Computed values

crystal  space group  method  result
CoFe₃B₄  Pm  DFT-r2SCAN  average atomic basin volume of iron from Bader analysis 8.8 Å3; average atomic basin volume of cobalt from Bader analysis 9.0 Å3; average atomic basin volume of boron from Bader analysis 7.1 Å3
LaK₃Ge₂O₇  P6₃/mmc  DFT-r2SCAN  average atomic basin volume of potassium from Bader analysis 21.1 Å3; average atomic basin volume of lanthanum from Bader analysis 18.3 Å3; average atomic basin volume of germanium from Bader analysis 8.1 Å3; average atomic basin volume of oxygen from Bader analysis 18.6 Å3
C₁₃H₁₄N₂O₃S  P-1  r2SCAN+rVV10  average atomic basin volume of carbon from Bader analysis 9.3 Å3; average atomic basin volume of hydrogen from Bader analysis 5.7 Å3; average atomic basin volume of oxygen from Bader analysis 16.4 Å3; average atomic basin volume of nitrogen from Bader analysis 13.2 Å3; average atomic basin volume of sulfur from Bader analysis 30.4 Å3
RhCaF₅  C2/c  DFT-r2SCAN  average atomic basin volume of calcium from Bader analysis 11.6 Å3; average atomic basin volume of rhodium from Bader analysis 12.3 Å3; average atomic basin volume of fluorine from Bader analysis 15.6 Å3
Zr₂C  P-3m1  DFT-r2SCAN  average atomic basin volume of zirconium from Bader analysis 18.7 Å3; average atomic basin volume of carbon from Bader analysis 14.8 Å3
AgLa₆Te₈  R-3  r2SCAN+rVV10  average atomic basin volume of silver from Bader analysis 21.4 Å3; average atomic basin volume of lanthanum from Bader analysis 24.5 Å3; average atomic basin volume of tellurium from Bader analysis 41.7 Å3
MnV3O9  C2/c  r2SCAN+U  average atomic basin volume of manganese from Bader analysis 7.8 Å3; average atomic basin volume of vanadium from Bader analysis 7.7 Å3; average atomic basin volume of oxygen from Bader analysis 17.3 Å3
Ga₃InSr₂  Cm  DFT-r2SCAN  average atomic basin volume of strontium from Bader analysis 20.4 Å3; average atomic basin volume of indium from Bader analysis 30.5 Å3; average atomic basin volume of gallium from Bader analysis 26.4 Å3
Sc₅P₄O  I4  DFT-r2SCAN  average atomic basin volume of scandium from Bader analysis 10.5 Å3; average atomic basin volume of phosphorus from Bader analysis 26.6 Å3; average atomic basin volume of oxygen from Bader analysis 16.1 Å3
Sn₇Cu₂La₃  Cmmm  DFT-r2SCAN  average atomic basin volume of lanthanum from Bader analysis 24.3 Å3; average atomic basin volume of copper from Bader analysis 16.6 Å3; average atomic basin volume of tin from Bader analysis 28.7 Å3
Ca₃CoSe₄O₁₂  I4₁/a  r2SCAN+U  average atomic basin volume of calcium from Bader analysis 12.1 Å3; average atomic basin volume of cobalt from Bader analysis 12.1 Å3; average atomic basin volume of selenium from Bader analysis 18.3 Å3; average atomic basin volume of oxygen from Bader analysis 16.6 Å3
Sn₂Pd₂Sc  Pmmn  DFT-r2SCAN  average atomic basin volume of scandium from Bader analysis 11.4 Å3; average atomic basin volume of palladium from Bader analysis 21.6 Å3; average atomic basin volume of tin from Bader analysis 23.4 Å3
Ga₂Co₃CrV₂  Pn-3m  DFT-r2SCAN  average atomic basin volume of vanadium from Bader analysis 9.9 Å3; average atomic basin volume of chromium from Bader analysis 11.3 Å3; average atomic basin volume of cobalt from Bader analysis 12.9 Å3; average atomic basin volume of gallium from Bader analysis 12.7 Å3
Ir₆MgP₄  P-6m2  DFT-r2SCAN  average atomic basin volume of magnesium from Bader analysis 5.7 Å3; average atomic basin volume of iridium from Bader analysis 16.5 Å3; average atomic basin volume of phosphorus from Bader analysis 12.6 Å3
Bi2TiO5  Cmcm  DFT-r2SCAN  average atomic basin volume of bismuth from Bader analysis 21.0 Å3; average atomic basin volume of titanium from Bader analysis 7.5 Å3; average atomic basin volume of oxygen from Bader analysis 15.2 Å3
Co₂Fe  P4/mmm  DFT-r2SCAN  average atomic basin volume of iron from Bader analysis 10.8 Å3; average atomic basin volume of cobalt from Bader analysis 11.5 Å3